Computed values

r²SCAN gives rhombohedral CuPtF6 [R-3] (+2% uniaxial strain parallel to [0001]) a mean density of states in a window of roughly ±0.2 eV centred on E_F of 0.645 states/eV per atom, a spin polarization around the Fermi energy of -100 %, a maximum atom-resolved spin moment of 0.792 Bohr magnetons, an E(ε) − E(0) of 0.851 meV per atom and a tension-positive uniaxial stress of 1.198 GPa. GGA-PBEsol predicts that orthorhombic V6MoRh [Cmmm] has a mean density of states in a window of roughly ±0.2 eV centred on E_F of 0.811 states/eV per atom, a G_VRH of 79.58 GPa, a VRH-averaged elastic modulus E of 213.8 GPa, a Hill-averaged Poisson ratio of 0.343, an isotropic aggregate V_P of 6.484 km s⁻¹ and a speed of sound (shear waves, polycrystal) of 3.167 km s⁻¹. r²SCAN gives cubic Ti4BN3 [Pm-3m] (fixed Zr4BN3 cell) a mean density of states in a window of roughly ±0.2 eV centred on E_F of 0.472 states/eV per atom. r²SCAN predicts that CaPtN [P42/mmc] (+1.5% biaxial strain in the (110) plane) has a mean density of states in a window of roughly ±0.2 eV centred on E_F of 0.283 states/eV per atom, an E(ε) − E(0) of 2.622 meV per atom and an average in-plane normal stress (+ tensile, − compressive) of 1.647 GPa. SCAN gives hexagonal CuAl [P6/mmm] a mean density of states in a window of roughly ±0.2 eV centred on E_F of 0.263 states/eV per atom. WC gives cubic Mn2CoSn [F-43m] a mean density of states in a window of roughly ±0.2 eV centred on E_F of 1.370 states/eV per atom, a mean Fermi speed of 2.070 10⁵ m/s, a spin polarization around the Fermi energy of -59.37 % and a maximum atom-resolved spin moment of 3.134 Bohr magnetons. r²SCAN gives orthorhombic MgHfZnGa [Pmmm] (+2.25% biaxial strain in (010), no Poisson relaxation) a mean density of states in a window of roughly ±0.2 eV centred on E_F of 0.322 states/eV per atom, a mean Fermi speed of 6.523 10⁵ m/s, an E(ε) − E(0) of 11.70 meV per atom and an average in-plane normal stress (+ tensile, − compressive) of 4.544 GPa. HISS gives hexagonal Ta3N [P-6m2] a mean density of states in a window of roughly ±0.2 eV centred on E_F of 0.659 states/eV per atom and a mean Fermi speed of 4.075 10⁵ m/s. HSE gives Heusler GdPd2In (+2% biaxial strain in (001), no Poisson relaxation) a mean density of states in a window of roughly ±0.2 eV centred on E_F of 0.480 states/eV per atom, a spin polarization around the Fermi energy of -4.94 %, a maximum atom-resolved spin moment of 7.122 Bohr magnetons, an E(ε) − E(0) of 11.01 meV per atom and an average in-plane normal stress (+ tensile, − compressive) of 4.128 GPa. LDA predicts that Cr7Ge [Pm-3] (+1% biaxial strain in the (001) plane) has a mean density of states in a window of roughly ±0.2 eV centred on E_F of 0.960 states/eV per atom. HISS predicts that hexagonal CoSnO2 [P6_3/mmc] has a mean density of states in a window of roughly ±0.2 eV centred on E_F of 0.084 states/eV per atom. HSE gives rhombohedral C2Si3 [R3m] a mean density of states in a window of roughly ±0.2 eV centred on E_F of 0.116 states/eV per atom. r2SCAN+D3(BJ) gives 1T-TaS2 [P-3m1] (-1.2% biaxial strain in the (0001) plane) a mean density of states in a window of roughly ±0.2 eV centred on E_F of 0.463 states/eV per atom, a mean Fermi speed of 5.615 10⁵ m/s, an E(ε) − E(0) of 3.637 meV per atom and an average in-plane normal stress (+ tensile, − compressive) of -2.632 GPa. r²SCAN gives V3Cu [Cmmm] (at 20 GPa) a mean density of states in a window of roughly ±0.2 eV centred on E_F of 0.783 states/eV per atom and a mean Fermi speed of 3.755 10⁵ m/s. HSE predicts that NbW2Mo3 [Amm2] has a mean density of states in a window of roughly ±0.2 eV centred on E_F of 0.380 states/eV per atom. LDA gives 1T-TiS2 a mean density of states in a window of roughly ±0.2 eV centred on E_F of 0.185 states/eV per atom and a mean Fermi speed of 2.844 10⁵ m/s.